Computed values

r2SCAN+rVV10 predicts that Mo3 S8 W1 (space group P$\bar{6}$m2) has an average on-site IFC (W) of 446 N/m, an average on-site IFC (Mo) of 422 N/m and an average on-site IFC (S) of 214 N/m.
r2SCAN+rVV10 gives Cl3 Fr1 Yb1 (space group Pm$\bar{3}$m) an average on-site IFC (Fr) of 21 N/m, an average on-site IFC (Yb) of 107 N/m and an average on-site IFC (Cl) of 53 N/m.
DFT-r2SCAN predicts that Ti1 W3 (space group Fm$\bar{3}$m) has an average on-site IFC (Ti) of 210 N/m and an average on-site IFC (W) of 258 N/m.
r2SCAN+U gives lithium hypomanganate (Li$_3$MnO$_4$) (space group Pmn2$_1$) an average on-site IFC (Li) of 74 N/m, an average on-site IFC (Mn) of 686 N/m and an average on-site IFC (O) of 236 N/m.
DFT-r2SCAN predicts that Cu2 S1 Se3 Si1 Zn1 (space group Cm) has an average on-site IFC (Cu) of 69 N/m, an average on-site IFC (Zn) of 89 N/m, an average on-site IFC (Si) of 230 N/m, an average on-site IFC (Se) of 153 N/m and an average on-site IFC (S) of 166 N/m.
r2SCAN+U+rVV10 predicts that Rb2LiNiCl6 (space group P-3m1) has an average on-site IFC (Rb) of 24 N/m, an average on-site IFC (Li) of 32 N/m, an average on-site IFC (Ni) of 168 N/m and an average on-site IFC (Cl) of 53 N/m.
DFT-r2SCAN predicts that Mg5 S1 Se4 (space group Immm) has an average on-site IFC (Mg) of 65 N/m, an average on-site IFC (Se) of 96 N/m and an average on-site IFC (S) of 86 N/m.
DFT-r2SCAN predicts that H4 Mn1 O4 P2 (space group R$\bar{3}$) has an average on-site IFC (Mn) of 139 N/m, an average on-site IFC (H) of 148 N/m, an average on-site IFC (P) of 907 N/m and an average on-site IFC (O) of 336 N/m.